With PBEsol, we obtain for tetragonal Co$_{2}$Pd(110) [I4/mmm] (9.2 Å thin film) a mean distance to the nearest neighbour of 2.401 Å, a distance between the film's outermost nuclei of 7.601 Å and a shortest distance between two atoms of 2.287 Å.
Calculations on trigonal BaPb$_{2}$Ti$_{3}$O$_{9}$ [P3m1] with revPBE yield a formation energy of -2.50 eV/atom.
With PBE, we obtain for the neutral Ti$_{i}$ defect in trigonal TiWN [P31m] (27 atoms/cell) a density of states within about 0.4 eV of the Fermi level of 0.534 states/eV per atom.
Calculations on the neutral Vac$_{V}$ defect in trigonal NbVC [P3m1] (27 atoms/cell) with PBEsol yield a density of states within about 0.4 eV of the Fermi level of 0.684 states/eV per atom.
Calculations on a two-dimensional structure of monoclinic HfZrSeS$_{5}$ [Pm] (2L) with rev-vdW-DF2 (remark: doubtful) yield an ionization potential of 5.79 eV.
Calculations on trigonal Sn$_{2}$PtSSe$_{5}$ [P3m1] with rev-vdW-DF2 yield a lattice constant a of 3.797 Å and a lattice constant c of 17.16 Å.
Calculations on the neutral V$_{Ni}$ defect in tetragonal Ni$_{2}$B [I4/mcm] (24-atom cell, Ni-rich growth conditions) with PBE yield a formation energy of 1.56 eV.
With PBEsol, we obtain for tetragonal AuCuBi(100) [P4/nmm] (8.4 Å thin film) a density of states within about 0.2 eV of the Fermi level of 0.363 states/eV per atom.
With PBEsol, we obtain for L11 NiCu(10$\bar{1}$0) (3.6 Å thin film) a density of states within about 0.2 eV of the Fermi level of 1.296 states/eV per atom, a spin polarisation near the Fermi level of -68.91 % and a largest spin moment on one atom of 0.634 μB.
Calculations on orthorhombic CsNC(010) [Amm2] (14.4 Å thin film) with LDA (remark: doubtful: it includes the strain energy of another functional's geometry) yield a surface energy of 0.19 J/m2.
With r2SCAN, we obtain for the neutral V$_{Ti}$ defect in rhombohedral TiNbH$_{4}$ [R$\bar{3}$m] (24 atoms/cell) a density of states within about 0.4 eV of the Fermi level of 0.281 states/eV per atom.
Calculations on orthorhombic Ga$_{5}$As$_{4}$Sb(100) [Imm2] (8.2 Å thin film) with PBEsol yield an ionization potential of 4.89 eV.
With PBE, we obtain for the (001) surface of pyrite-type SiP2 [Pa-3] (5.7 Å film) a work function of 4.73 eV.
Calculations on the N$_{S}$ defect (next to 3 Zr) in trigonal HfZrS$_{2}$Se$_{2}$ [P3m1] (1 in every 8 substituted) with PBE+D3(BJ) (remark: doubtful) yield a lattice constant c of 11.86 Å.
With PBE, we obtain for the (100) surface of Zn5S3Te2 [C2] (8.9 Å film) an ionization potential of 5.18 eV.
Calculations on a two-dimensional structure of monoclinic SnPt$_{3}$S$_{2}$Se$_{6}$ [P2/m] (number of layers: 1) with PBE+D3(BJ) yield a calculated band gap of 0.88 eV.
With SevenNet-l3i5 (machine-learned potential), we obtain for trigonal Ta$_{2}$NbSi$_{9}$C$_{12}$ [P31m] a transverse speed of sound in a polycrystal of 4.204 km/s and an elastic Debye temperature of 621.6 K.
With PBE+D3(BJ), we obtain for a two-dimensional structure of tetragonal FeS [P4/nmm] (2L) (remark: doubtful) a work function of 4.82 eV.
With PBEsol, we obtain for monoclinic In$_{2}$SnSiO$_{7}$(010) [Cm] (4.4 Å thin film) a mean distance to the nearest neighbour of 1.849 Å, a distance between the film's outermost nuclei of 3.600 Å and a shortest distance between two atoms of 1.614 Å.
With MACE-MPA-0 (machine-learned potential), we obtain for the neutral V$_{Sb}$ defect (site 2 of 2) in triclinic Sb$_{4}$As$_{3}$Br$_{3}$ [P$\bar{1}$] (relative to the pure elements, supercell of 40 atoms) (remark: doubtful: it includes the strain energy of another functional's geometry) a formation energy of 0.29 eV.
With r2SCAN+rVV10, we obtain for monoclinic AgGaSeTe(010) [Cm] (7.9 Å thin film) an ionization potential of 4.42 eV.
Calculations on monoclinic AgP$_{2}$(001) [P2$_{1}$/c] (10.9 Å thin film) with PBE+D3 (remark: doubtful: it includes the strain energy of another functional's geometry) yield a surface energy of 1.22 J/m2.
Calculations on the neutral Cu$_{Co}$ defect in trigonal CoNiCu [P3m1] (27 atoms/cell) with LDA yield a density of states within about 0.4 eV of the Fermi level of 1.067 states/eV per atom, a spin polarisation near the Fermi level of -52.93 %, a net spin moment of the cell of 16.02 μB and a largest spin moment on one atom of 1.448 μB.
Calculations on orthorhombic PbCdTe$_{2}$(100) [Pmn2$_{1}$] (6.8 Å thin film) with PBE yield a mean distance to the nearest neighbour of 2.965 Å, a distance between the film's outermost nuclei of 4.476 Å and a shortest distance between two atoms of 2.880 Å.